Computed values

Crystal; Space group; Method; Result
ReGe; P213, cubic; PET-OMat-S (machine-learned potential); E_f 0.12 eV atom⁻¹
Eu2Bi3; Immm, orthorhombic; DFT (PBEsol); minimum optical phonon frequency ω_min at the Γ point (imaginary modes negative) 32.64 cm⁻¹